Computed values

NaTaBr₆ in C2/m, 2D form, 2-layer stack | rVV10 | cleavage energy 0.28 J/m2
Zr2S3Se in C2/m, sheet, 2 layers | rVV10 | cleavage energy 0.36 J/m2
Sb2S2Te in R-3m, sheet, 1 layer | HSE06+D3 | cleavage energy 0.22 J/m2
Sn₂PtS₆ in R-3, 2D form, 2-layer stack | r2SCAN+D3(BJ) | cleavage energy 0.33 J/m2